DFT results

1. wurtzite CuCl (P63mc), -1% biaxial strain in the (0001) plane: PW91 calculated VBM–CBM gap 0.95 eV; vs observed: unstrained CuCl (zincblende, F-43m): band gap 3.4 eV